Calculated properties

[r2SCAN+D3(BJ)] SnGeCSiO8 (Imm2) (remark: doubtful: it includes the strain energy of another functional's geometry): SnGe2SiO8–SnC2SiO8 mixing energy (Imm2 endmembers as reference) = 213.2 meV/atom